Calculated properties

a-In-Ga-O (cation ratio In:Ga = 2:1), In atom (with a share of the trapped electrons; neighbours O at 2.14, 2.19, 2.31 and 2.36 Å; nearest metal In at 2.84 Å; 1.7 Å from the defect) at an O vacancy (charge 0; the missing O was bonded to 2 In and 1 Ga; nearest metals In at 1.7 Å, In at 1.7 Å, Ga at 2.6 Å, Ga at 3.1 Å and Ga at 3.3 Å)
functional: r2SCAN ΔSCF
remark: not checked against measurements; a learned potential made the glass; it may ionize in a larger cell
core-level In 3d binding-energy shift (relative to its element's mean in the defect-free film): -0.75 eV

bilayer of α-In2Se3-type Ga2Se3 (fourfold side down) on α-In2Se3-type Ga2Se3 (fourfold side up) in AcBbA CbBaC stacking, site order: bottom to top, uppercase = anion
functional: rev-vdW-DF2
remark: not checked against measurements
computed band gap: 0.68 eV

amorphous InGaZnO4 quenched at 270 K/ps, hydroxyl's H at interstitial H (charge -1; with two electrons trapped on metals)
functional: r2SCAN
remark: such values missed their lab check, which had only other elements; a learned potential made the glass; some sites may ionize in a larger cell; some sites aren't minima in HSE06; most sites include a lasting rearrangement of the glass; most sites are probably less stable than at charge +1
size of the quadrupole coupling C_Q of ²H (mean over 32 sites): 0.247 MHz
size of the quadrupole coupling C_Q of ²H (lowest of 32 sites): 0.106 MHz
size of the quadrupole coupling C_Q of ²H (highest of 32 sites): 0.318 MHz
scatter (1σ) of the size of the quadrupole coupling C_Q of ²H (over 32 sites): 0.052 MHz
size of the quadrupole coupling C_Q of ²H (mean over the 3 sites where its O is bonded to 2 Ga and 1 Zn): 0.236 MHz
size of the quadrupole coupling C_Q of ²H (mean over the 4 sites where its O is bonded to 2 In): 0.229 MHz

coincidence interface of RuAl(110) with N-terminated TiN(111), near-coincidence 13:21 cell, rotated through 11.3°, TiN layer under 1.7% and -1.2% in-plane strain
functional: r2SCAN+rVV10
remark: not checked against measurements; an idealized interface
work of cleaving inside the RuAl, leaving its interfacial layer attached: 5.13 J/m²

clean (0001) surface of Ru, reaction Co(C5H5)(CO)* → Co(C5H5)* + CO* (further dissociation; following CoCp(CO)2 → Co(C5H5)(CO)* + CO*; the grafted Co is bonded to three Ru of the surface), surface cell area 1.01 nm²
functional: RPBE//r2SCAN+rVV10
remark: not checked against measurements; a structure isn't fully relaxed; its electronic state is in doubt
activation barrier: 0.33 eV
reverse barrier: 0.12 eV

monoclinic HfO2 [P21/c], interstitial Ni, charge +1, spin 1/2, about Ci symmetry, nucleus: Hf with 7 O at 2.03 to 2.28 Å, 4.72 Å from the atom with the most spin, mean of 2 alike
functional: HSE06
remark: hardly checked against measurements for such a metal; the isotropic part lacks core polarization
isotropic ¹⁷⁷Hf hyperfine coupling a: -1.17 MHz
axial ¹⁷⁷Hf hyperfine coupling b (A∥ = a + 2b): -0.01 MHz

amorphous indium gallium zinc oxide with an atomic ratio of In:Ga:Zn = 1:3:2, O atom (bonded to 3 Ga and 1 Zn; 2.87 Å from the defect) at an O vacancy (charge 0; the missing O was bonded to 1 In, 1 Ga and 1 Zn; nearest metals Ga at 1.4 Å, Zn at 1.6 Å, In at 2.4 Å, Ga at 3.1 Å and In at 3.4 Å)
functional: LAK on r2SCAN geometries
remark: such values missed their lab check; a learned potential made the glass
quadrupole coupling C_Q of ¹⁷O: 3.64 MHz

gas-phase dissociative electron attachment e⁻ + Nb(NtBu)F3 → Nb(NtBu)F2 + F⁻
functional: B2GP-PLYP-D3(BJ)//ωB97X-D3(BJ)
remark: not checked against measurements
thermochemical threshold energy at 0 K: 2.86 eV

reaction Si(SiH3)F2-SiH3 + HF (Si-Si cleavage, aqueous, Si cluster model), 3 extra explicit H2O, [etchant] = 1 M, associative pathway
functional: ωB97M-V/SMD//B3LYP-D4
remark: this method missed its lab check
Gibbs energy barrier at 25 °C (largest rise from the reactants or any minimum reached first): 69.7 kJ/mol
log10 of the Eyring rate per bond in s⁻¹ (25 °C, 1 mol/L of etchant): 0.6
log10 of the second-order Eyring rate constant per bond in L mol⁻¹ s⁻¹ (25 °C, dilute limit): 0.6

gas-phase dissociation SeH(NEtMe) → Se(NEtMe) + H
functional: r2SCAN-D4//ωB97X-D3(BJ)
remark: not checked against measurements
bond dissociation energy at 0 K: 2.61 eV

amorphous indium gallium zinc oxide with an atomic ratio of In:Ga:Zn = 1:2:1, Zn atom (bonded to 4 O; 3.67 Å from the defect) at interstitial H (charge -1; as H on metal; nearest metals Zn at 1.6 Å, In at 2.2 Å, Ga at 2.2 Å, Ga at 3.3 Å and Zn at 3.6 Å)
functional: LAK on r2SCAN geometries
remark: such values missed their lab check; a learned potential made the glass; usually not the lowest form at this charge; includes a lasting rearrangement of the glass
quadrupole coupling C_Q of ⁶⁷Zn: 27.7 MHz

the gas-phase dissociative ionization e⁻ + VCl → V⁺ + Cl + 2 e⁻
functional: ωB97M-V//ωB97X-D3(BJ)
remark: not checked against measurements
thermochemical threshold energy at 0 K: 10.90 eV